According to DFT (r2SCAN), monoclinic Pd6AgAu3In2 (space group Cm) (remark: without LO-TO splitting) has a highest Γ-point phonon frequency of 189 cm-1.

At the optPBE-vdW level, KInO2 (space group P63/mmc) (remark: without LO-TO splitting) shows a highest Γ-point phonon frequency of 484 cm-1.

At the GFN1-xTB (tight binding) level, rhombohedral ordered Ga0.2In0.8As0.6P0.4 (space group R3m) (remark: without LO-TO splitting) shows a highest Γ-point phonon frequency of 343 cm-1.

According to PET-MAD-S 1.6 (machine-learned potential), Cd2Mg3S3Se2 (space group R3m) (remark: without LO-TO splitting) has a highest Γ-point phonon frequency of 374 cm-1.

According to DFT (PBEsol), tetragonal V2Cr3 (space group I4/mmm) (-1% (110) biaxial strain) (remark: without LO-TO splitting) has a highest Γ-point phonon frequency of 346 cm-1.

At the DFT (PBEsol) level, monoclinic Sc2WC2 (space group C2/c) (remark: without LO-TO splitting) shows a highest Γ-point phonon frequency of 740 cm-1.

According to DFT (PBEsol), tetragonal BaAuGaGe2 (space group I-4m2) (remark: without LO-TO splitting) has a highest Γ-point phonon frequency of 199 cm-1.

At the hybrid DFT (HSE06) level, tetragonal ordered In0.8Ga0.2P0.8As0.2 (space group I-4m2) (under 2 GPa pressure) (remark: without LO-TO splitting) shows a highest Γ-point phonon frequency of 356 cm-1.

According to HSE06+D3(BJ), monoclinic SiCl4 (space group C2/c) (under 3 GPa pressure) (remark: without LO-TO splitting) has a highest Γ-point phonon frequency of 646 cm-1.

At the MACE-MPA-0 (machine-learned potential) level, tetragonal ordered CeMnSi0.25Ge0.75 (space group I4mm) (under 20 GPa pressure) (remark: without LO-TO splitting) shows a highest Γ-point phonon frequency of 413 cm-1.

According to DFT (PBEsol), rhombohedral YMn2Cd (space group R3m) (remark: doubtful; without LO-TO splitting) has a highest Γ-point phonon frequency of 267 cm-1.

According to hybrid DFT (HSE06), hexagonal W2AlC (space group P6_3/mmc) (-1.5% (10-10) biaxial strain) (remark: without LO-TO splitting) has a highest Γ-point phonon frequency of 727 cm-1.

At the DFT (PBEsol) level, Ba2InO3Br (space group P4/nmm) (-1% biaxial strain in the (001) plane) (remark: without LO-TO splitting) shows a highest Γ-point phonon frequency of 563 cm-1.

According to DFT (r2SCAN), monoclinic SnPbGe3Si3 (space group Pm) (remark: without LO-TO splitting) has a highest Γ-point phonon frequency of 394 cm-1.

According to DFT (PBEsol), tetragonal LaAu2Zn2 (space group I4/mmm) (uniaxial strain ∥ [001]: +1.5%, transverse dimensions constant) (remark: without LO-TO splitting) has a highest Γ-point phonon frequency of 158 cm-1.

At the r2SCAN+D3(BJ) level, monoclinic Hf2SnSSe5 (space group Cm) (+1% axial strain in the [010] direction) (remark: without LO-TO splitting) shows a highest Γ-point phonon frequency of 294 cm-1.